1. Ti2ZrNbSi8 (Cm): r2SCAN+rVV10 electronic DOS in a window of about ±0.4 eV centered on the Fermi energy 0.321 states/eV per atom
2. ZrTa5C6 (P-3m1), neutral V_Zr center, cell size N_atoms = 48: r2SCAN+D3(BJ) (remark: doubtful) electronic DOS in a window of about ±0.4 eV centered on the Fermi energy 0.249 states/eV per atom
3. orthorhombic PtSi (Pnma), Zn substituting for Pt, 1 in 16: DFT (PBE) electronic DOS in a window of about ±0.4 eV centered on the Fermi energy 0.275 states/eV per atom
4. ScFeGe (P31m), Mo_Fe center, 1 of 9 replaced: r2SCAN meta-GGA electronic DOS in a window of about ±0.4 eV centered on the Fermi energy 0.542 states/eV per atom, spin polarization P close to the Fermi level -30.68 %, total spin magnetic moment of the cell 21.42 μ_B, maximum local spin moment 2.930 μ_B
5. ScHfSi (P63/mmc), neutral V_Sc center, cell size N_atoms = 36: DFT (PBE) electronic DOS in a window of about ±0.4 eV centered on the Fermi energy 0.830 states/eV per atom
6. Zr2CS MAX phase: optB88-vdW electronic DOS in a window of about ±0.4 eV centered on the Fermi energy 0.239 states/eV per atom
7. β-MoGe2: DFT (PBE) electronic DOS in a window of about ±0.4 eV centered on the Fermi energy 0.270 states/eV per atom
8. C15 ZrMo2 (Fd-3m), Mn substituting for Mo, 1 in 16: AM05 electronic DOS in a window of about ±0.4 eV centered on the Fermi energy 0.663 states/eV per atom
9. NbW2Si6 (C2/m), neutral O interstitial, 27-atom cell: DFT (PBE) electronic DOS in a window of about ±0.4 eV centered on the Fermi energy 0.248 states/eV per atom
10. CuCr2S4 (I41/amd): DFT (PBE) electronic DOS in a window of about ±0.4 eV centered on the Fermi energy 0.405 states/eV per atom, spin polarization P close to the Fermi level 81.94 %, maximum local spin moment 2.531 μ_B
11. In2PSb (P3m1), Hg_In center (next to 3 P and 1 Sb), 1 of 18 replaced: DFT (PBEsol) electronic DOS in a window of about ±0.4 eV centered on the Fermi energy 0.108 states/eV per atom
12. Nb2CS2 (R-3m): r2SCAN+D3(BJ) electronic DOS in a window of about ±0.4 eV centered on the Fermi energy 0.285 states/eV per atom
13. TiTaAl6 (Cmmm), neutral V_Al center (site 3 of 3), cell size N_atoms = 32: DFT-LDA electronic DOS in a window of about ±0.4 eV centered on the Fermi energy 0.428 states/eV per atom
14. Ni3RuSi8 (Pm-3m), neutral V_Ni center, cell size N_atoms = 24: DFT (PBEsol) electronic DOS in a window of about ±0.4 eV centered on the Fermi energy 0.260 states/eV per atom
15. B20 NiSi (P213), Al substituting for Ni, 6.25% Al: DFT (PBEsol) electronic DOS in a window of about ±0.4 eV centered on the Fermi energy 0.412 states/eV per atom
16. WSiC2 (R3m): DFT (PBE) electronic DOS in a window of about ±0.4 eV centered on the Fermi energy 0.404 states/eV per atom